Calculations on La4Bi2O (space group Cmcm) (no spin) with r2SCAN+rVV10 yield a volumetric mass density of 7.93 g/cm3, an E_coh per atom of 5.19 eV/atom and a DOS at the Fermi level of 1.174 per eV per atom.

Calculations on ordered Hf2.5Zr0.5C2 (space group No. 12) with DFT-r2SCAN yield a volumetric mass density of 11.40 g/cm3, an E_hull (compound itself excluded from the hull) of 76 meV atom⁻¹, an E_coh per atom of 7.64 eV/atom and a DOS at the Fermi level of 0.58 per eV per atom.

With DFT-r2SCAN, we obtain for ScMoGe (space group No. 189) a volumetric mass density of 6.76 g/cm3, an E_hull (compound itself excluded from the hull) of 167 meV atom⁻¹, an E_coh per atom of 4.96 eV/atom and a DOS at the Fermi level of 0.51 per eV per atom.

With DFT-r2SCAN, we obtain for BaRhAl4 (space group No. 51) a volumetric mass density of 4.46 g/cm3, an E_hull (compound itself excluded from the hull) of 14 meV atom⁻¹, an E_coh per atom of 4.23 eV/atom and a DOS at the Fermi level of 0.32 per eV per atom.

Calculations on TaV2C2 (space group No. 166) with DFT-r2SCAN yield a volumetric mass density of 9.21 g/cm3, an E_hull (compound itself excluded from the hull) of 65 meV atom⁻¹, an E_coh per atom of 7.08 eV/atom and a DOS at the Fermi level of 0.49 per eV per atom.

With r2SCAN+rVV10, we obtain for Ge6SiO8 (space group No. 216) a volumetric mass density of 4.16 g/cm3, an E_hull (compound itself excluded from the hull) of 194 meV atom⁻¹ and an E_coh per atom of 5.02 eV/atom.

With DFT-r2SCAN, we obtain for Ti2VIn (space group P4/mmm) a volumetric mass density of 6.24 g/cm3, an E_hull (compound itself excluded from the hull) of -21 meV atom⁻¹, an E_coh per atom of 4.30 eV/atom and a DOS at the Fermi level of 0.67 per eV per atom.

Calculations on Cu2CdGeTe2Se2 (space group No. 5) with r2SCAN+rVV10 yield a volumetric mass density of 5.93 g/cm3, an E_hull (compound itself excluded from the hull) of 21 meV atom⁻¹ and an E_coh per atom of 3.30 eV/atom.

With r2SCAN+rVV10, we obtain for CsAlO2 (space group No. 227) a volumetric mass density of 4.80 g/cm3, an E_hull (compound itself excluded from the hull) of -167 meV atom⁻¹ and an E_coh per atom of 5.39 eV/atom.

With DFT-r2SCAN, we obtain for Nb2W (space group No. 69) (ISPIN = 1) a volumetric mass density of 11.91 g/cm3, an E_coh per atom of 6.96 eV/atom and a DOS at the Fermi level of 0.951 per eV per atom.

With r2SCAN+rVV10, we obtain for CoRu11O48 (space group P1) a volumetric mass density of 3.75 g/cm3, an E_hull (compound itself excluded from the hull) of 162 meV atom⁻¹ and an E_coh per atom of 4.20 eV/atom.

Calculations on La2ScSi2 (space group No. 127) with DFT-r2SCAN yield a volumetric mass density of 4.92 g/cm3, an E_hull (compound itself excluded from the hull) of 15 meV atom⁻¹, an E_coh per atom of 4.99 eV/atom and a DOS at the Fermi level of 0.59 per eV per atom.

With r2SCAN+U, we obtain for CrP3O9 (space group No. 14) a volumetric mass density of 2.50 g/cm3 and an E_hull (compound itself excluded from the hull) of -46 meV atom⁻¹.

Calculations on half-Heusler CePdBi with r2SCAN+rVV10 yield a volumetric mass density of 9.51 g/cm3, an E_hull (compound itself excluded from the hull) of -71 meV atom⁻¹ and an E_coh per atom of 4.78 eV/atom.

Calculations on Sc2SeS2 (space group No. 71) with DFT-r2SCAN yield a volumetric mass density of 3.39 g/cm3, an E_hull (compound itself excluded from the hull) of 13 meV atom⁻¹ and an E_coh per atom of 5.41 eV/atom.

With DFT-r2SCAN, we obtain for Ti5Si2C3 (space group No. 166) a volumetric mass density of 4.46 g/cm3, an E_hull (compound itself excluded from the hull) of 12 meV atom⁻¹, an E_coh per atom of 6.45 eV/atom and a DOS at the Fermi level of 0.27 per eV per atom.